First-principles data

r²SCAN predicts that Ca3LaLi2N4Ni2 (P-4) has a largest atomic moment of 0.44 μB, a magnetisation of 0.06 T, a size of the spin polarisation at Fermi level of 100 % and a lead of parallel spins over the best other order of 9 meV per magnetic atom.
r²SCAN+U predicts that TiNb2O4 (Amm2) has a largest atomic moment of 0.63 μB, a magnetisation of 0.00 T, a size of the spin polarisation at Fermi level of 0.00 % and a lead of parallel spins over the best other order of -38 meV per magnetic atom.